Calculated properties

Q: What does optB88-vdW give for ZrSeS (space group Cm) (remark: doubtful: it includes the strain energy of another functional's geometry)?
A: The enthalpy of mixing ΔH_mix from the P63mc end members ZrS2 and ZrSe2 is 3.944 meV/atom.

Task: estimate the optB88-vdW result for monoclinic Zr4Se3S5 (space group Cm) (remark: doubtful: it includes the strain energy of another functional's geometry).
Answer: enthalpy of mixing ΔH_mix from the P63mc end members ZrS2 and ZrSe2 2.672 meV/atom

Task: estimate the HSE06+D3(BJ) result for monoclinic Zr4Se7S (space group Cm).
Answer: enthalpy of mixing ΔH_mix from the P63mc end members ZrS2 and ZrSe2 1.409 meV/atom